Simulation summary

formula	space group	case	method	distance from the Ba atom to its nearest neighbour, Sb (charge +1) [Å]	displacement of the Ba atom from the lattice site (charge +1) [Å]	distance from the Ba atom to its nearest neighbour, As (charge 0) [Å]	displacement of the Ba atom from the lattice site (charge 0) [Å]	distance from the Ba atom to its nearest neighbour, As (charge -1) [Å]	displacement of the Ba atom from the lattice site (charge -1) [Å]
ordered AlSb0.5As0.5	P-4m2, tetragonal	barium replacing aluminum, atomically ordered alloy	r2SCAN+rVV10	3.09	1.15	3.01	0.78	3.02	0.92